Calculated properties

The band of the Si-Si stretch of SiH3 bonded to Si (one mode per cell) at the reacting site after the step Si2H6(g) → Si2H5* + H* (at neighbouring atoms of two dimers in one row (bare Si and bare Ge)) on bare Si(001) slab with the (2×1) reconstruction (2.4 nm² cell) was studied in r2SCAN+rVV10 (remark: not checked against measurements; the product may have lower forms), where its I_IR per cell (E ⊥ surface) equals 0.8 km/mol. Within r2SCAN ΔSCF on r2SCAN+rVV10 geometries, an N atom (in C8H21N3Ta; bonded to 2 C and Ta) of the adsorbed product of the step N-Ta(NtBu)(NEt2)2* + NH3 → N-Ta(NtBu)(NH2)(NEt2)* + HNEt2 (earlier: Ta(NtBu)(NEt2)3 binds at N-H and loses NEt2 as HNEt2) on β-Si3N4 (0001) with surface densities of 6.0 nm⁻² for NH2 and 6.0 nm⁻² for NH (coverage 0.67 per nm²) (remark: its lab check passed, but had no case like this; the product may have lower forms) is found to have a N 1s binding energy (referenced to the vacuum level of the adsorbate-free surface, calibrated to one measured line) of 402.16 eV, a N 1s relative binding energy (substrate line set to zero) of 1.74 eV, an initial-state component of the N 1s binding energy shift with respect to the substrate line of 1.58 eV and a final-state (screening) contribution to the N 1s binding energy shift from the substrate line of 0.16 eV. Within DD-PBE0 on HSE06 geometries, P on Si's site next to interstitial H in ZrSiO4 [I41/amd] (charge -1, spin 1/2, about C1 symmetry, nucleus: Zr with 8 O at 2.20 to 2.36 Å, with the most spin) (remark: not checked against measurements; this charge is never the stable one) is found to have a C_Q(⁹¹Zr) of -48.4 MHz. interstitial H in amorphous Ga-Sn-Zn oxide (Ga:Sn:Zn = 1:2:4) (mean over sites) was studied in DD-PBE0 (remark: a learned potential made the glass; not checked against measurements), where its lowest single-hop oxygen-to-oxygen proton migration barrier, charge +1 equals 0.75 eV and its lowest single-jump barrier, M–H → M′–H, charge -1 equals 0.86 eV. Within RPBE on r2SCAN geometries, Ta migration by the vacancy mechanism in Ti2AlN [P63/mmc] (on Al's site, paired with a vacancy of Al) (remark: the same calculation in r2SCAN missed its lab check) is found to have a diffusion activation energy at constant vacancy concentration of 0.85 eV. An O atom (bonded to 3 In; 2.78 Å from the defect) at interstitial H (charge -1; as a hydroxyl; nearest metals In at 2.6 Å, In at 2.7 Å, In at 2.7 Å, In at 2.9 Å and In at 2.9 Å) in non-crystalline In2O3 was studied in LAK on r2SCAN geometries (remark: such values missed their lab check; a learned potential made the glass; metals trap two of the electrons, and in HSE06 such forms are almost never as stable as charge +1; includes a lasting rearrangement of the glass), where its ¹⁷O QCC (C_Q) equals 2.18 MHz. Within r2SCAN+rVV10 on r2SCAN geometries, the recoil ejection of H2O from the surface of hydroxylated monoclinic HfO2(-111), with 2.3 terminal OH and 2.3 bridging OH per nm², then modified (added HCl: 0.8 per nm²) (kick along the outward normal to the group H2O as a whole, which has 1 O-Hf bond to the surface and whose O lies 0.59 Å below the highest atom, 1.31 nm² cell at 0 K) (remark: not checked against measurements) is found to have an E_removal (neutral H2O to infinite separation, unrelaxed) of 1.96 eV. the decomposition of SiH3N(CH3)2* to SiH2N(CH3)2* + H* over silicon-terminated tetragonal WSi2(112) with preadsorbed oxygen (12.9 atoms/nm²) (1.24 nm² cell) was studied in r2SCAN+rVV10//rev-vdW-DF2 (remark: the same calculation in rev-vdW-DF2 missed its lab check on clean surfaces' barriers; the surface itself rearranges; may include a further rebuilding of the surface; any barrier to entering the layer is left out), where its apparent activation energy relative to the gas-phase reactant equals -0.28 eV. Within PBEsol on r2SCAN+rVV10 geometries, perovskite SrTiO3:Pb (1 Pb_Sr per 8 f.u.) (stress-free, space group R3, pseudocubic axes a ≤ b ≤ c) (remark: this method missed its lab check) is found to have an ε_∞ along a of 6.33, a high-frequency dielectric constant along b of 6.33 and a high-frequency dielectric constant along c of 6.33. Within r²SCAN, an Au-on-In substitution in zinc-blende InP [F-43m] (in its lowest form at each charge) is found to have a double acceptor level (−1/−2) above E_v of 0.69 eV, a pressure dependence of the (-1/-2) level above E_V, d(E_T − E_V)/dP of 11 meV/GPa and a pressure coefficient of E_C − ε(-1/-2) of 74 meV/GPa. A C atom (in CH3; bonded to 3 H, and to C of the surface) of reacted SiMe3(NMe2) (split into C4H12NSi (on C) and CH3 (on C)) on unpassivated diamond (100) 2×1 with symmetric dimers (coverage 0.99 per nm²) was studied in HSE06 ΔSCF on r2SCAN+rVV10 geometries (remark: not checked against measurements; other products may be lower), where its C 1s core-level shift relative to C bonded to 3 H and one Si in gas-phase SiMe3(NMe2) equals 0.14 eV. N2H4* → NH2NH* + H* on Ir(111) precovered with 1.9 hfac nm⁻² (1.61 nm² cell, hfac: hexafluoroacetylacetonate) was studied in optB88-vdW//rev-vdW-DF2 (remark: the same calculation in rev-vdW-DF2 missed its lab check on clean surfaces' barriers; the barrier may be too high, as the path starts above the reactants' lowest state; the clean surface's cell may differ in width), where its transition-state energy relative to that on the clean surface, both referenced to the gas phase equals -0.21 eV. Within r2SCAN on HSE06 geometries, Co on Ti's site in tetragonal SrTiO3 [I4/mcm] (charge -1, spin 2, about C1 symmetry, nucleus: Ti with 6 O at 1.84 to 2.04 Å, 3.87 Å from the atom with the most spin, mean of 3 alike) (remark: hardly checked against measurements for such a metal; the ground state is unsure; some of the distortion may be the host's own; in a test radical the isotropic part was over 25% off the all-electron value) is found to have a ⁴⁷Ti Fermi contact term a_iso of -2.01 MHz and an axial component of the ⁴⁷Ti hyperfine tensor, (A∥ − a_iso)/2 of -0.29 MHz. A neutral Y atom on Ga's site in GaN (0001) face covered with adsorbed hydrogen (H on three top atoms in four, 1.05 nm² cell) was studied in rev-vdW-DF2//r2SCAN+rVV10 (remark: r2SCAN+rVV10 missed its lab check; includes a rearrangement of the surface), where its segregation energy from the fifth atomic layer to a covered top-layer site (negative if favourable) equals 0.31 eV, its ΔE_seg, 5th atomic layer → threefold outermost-layer site (< 0 if favourable) equals -1.30 eV and its E_seg (atomic layer 5 → 3, negative if favorable) equals 0.00 eV. Within HSE06 on r2SCAN geometries, an O atom (bonded to 2 Ga and 1 Zn; 3.83 Å from the defect) at interstitial H (charge -1; as H on metal; nearest metals Zn at 1.6 Å, Zn at 1.8 Å, Zn at 2.6 Å, Ga at 2.9 Å and Ga at 3.4 Å) in a-InGaZnO (In:Ga:Zn = 1:3:6) (remark: such values missed their lab check; a learned potential made the glass; usually not the lowest form at this charge; includes a lasting rearrangement of the glass) is found to have a ¹⁷O QCC (C_Q) of 6.16 MHz. a free-standing (111) film of 6 cation layers cut from monoclinic (P21/c) Hf0.5Zr0.5O2 (Hf and Zr in alternate planes, bare, doped with 2 Y for Hf and 1 O vacancy per 49 Å² cell, dopants in the second cation layer) was studied in r2SCAN+rVV10 (remark: this method missed its lab check), where its Y segregation energy relative to the slab centre (negative if favourable) equals -0.601 eV per Y.